Simulation summary

Within DFT (r2SCAN), LiBiTe2 in R-3m (temperature: 300, doping: 20) is found to have a Fermi surface complexity factor at 300 K for an electron concentration of 10²⁰ cm⁻³ of 1.6, a peak σS² along the most favorable axis relative to σS² along the least favorable axis at equal n-type doping (300 K) of 271.3, a complexity factor N_v*K* at a hole doping level of 10²⁰ cm⁻³ and T = 300 K of 2.7 and a peak σS² along the most favourable axis relative to σS² along the least favourable axis at equal p-type doping (300 K) of 1.2.